amorphous InGaZnO$_4$, Ga atom (with a share of the trapped electrons; neighbours O at 1.89, 1.93 and 1.93 Å; nearest metal In at 2.64 Å; 3.13 Å from the defect) at interstitial H (charge -1; as a hydroxyl; nearest metals Ga at 2.4 Å, Zn at 2.6 Å, In at 2.8 Å, Ga at 3.1 Å and Zn at 3.3 Å) | DFT (r2SCAN) (remark: such values missed their lab check; a learned potential made the glass; metals trap two of the electrons, and in HSE06 such forms are almost never as stable as charge +1; includes a lasting rearrangement of the glass) | ⁷¹Ga QCC (C_Q) -19.6 MHz | asymmetry parameter η of the electric field gradient tensor 0.57